FeRhPd2 (P4/mmm) (spins up-up-down) was studied in LDA (remark: doubtful), where its energy relative to the parallel start equals 32.55 meV per Fe atom.
Within LDA, TaFeTe₂ (No. 156) (120° spiral magnetic order) (remark: doubtful: it includes the strain energy of another functional's geometry) is found to have an energy relative to the parallel start of -4.533 meV per Fe atom.
Within r²SCAN, FeB (No. 62) (AFM ↑↑↓↓) (remark: doubtful) is found to have an energy relative to the parallel start of 145.0 meV per Fe atom.
Pt₂FeNi₂Si₂ (No. 12) (120° spiral magnetic order) was studied in PBEsol (remark: doubtful), where its energy relative to the parallel start equals 20.75 meV per Fe atom.
CaFeTeO₆ (No. 149) (collinear up-up-down state) was studied in HSE06 (remark: doubtful), where its energy relative to the parallel start equals -0.310 meV per Fe atom.
Within rev-vdW-DF2+SOC, FePdSe₄ (No. 12) (collinear up-up-down state) (remark: doubtful) is found to have an energy relative to the parallel start of 18.39 meV per Fe atom.
Zr₂FeAl₃ (No. 166) (AFM ↑↑↓↓) was studied in LDA (remark: doubtful), where its energy relative to the parallel start equals 0.916 meV per Fe atom.
BaFeSeO₆ (No. 5) (up-down-up-down spin configuration) was studied in LDA+U (remark: doubtful), where its energy relative to the parallel start equals 47.48 meV per Fe atom.
Within r²SCAN, D019 Fe3Ge (P63/mmc) (spins up-up-down-down) (remark: doubtful) is found to have an energy relative to the parallel start of 106.5 meV per Fe atom.
Within PBEsol, FeCuAl (P4/nmm) (spins up-down-up-down) (remark: doubtful) is found to have an energy relative to the parallel start of 250.1 meV per Fe atom.
Within PBEsol+U, LaFeO₃ (No. 167) (AFM ↑↑↓↓) (remark: doubtful) is found to have an energy relative to the parallel start of -163.2 meV per Fe atom.
Sr₃Fe₃Si₂NbO₁₄ (No. 150) (120° spin configuration) was studied in PBEsol+U, where its energy relative to the parallel start equals -37.57 meV per Fe atom.
HfFe₂ (No. 227) (AFM ↑↑↓↓) was studied in r²SCAN+SOC (remark: doubtful), where its energy relative to the parallel start equals 344.6 meV per Fe atom.
FeNbGe₂ (No. 59) (AFM ↑↑↓↓) was studied in r²SCAN (remark: doubtful), where its energy relative to the parallel start equals 263.4 meV per Fe atom.
SrMoFeP₂ (No. 119) (collinear up-up-down state) was studied in mBEEF (remark: doubtful), where its energy relative to the parallel start equals 14.45 meV per Fe atom.
Within r²SCAN, Ruddlesden-Popper Sr₂FeO₄ (AFM ↑↑↓↓) (remark: doubtful) is found to have an energy relative to the parallel start of 33.77 meV per Fe atom.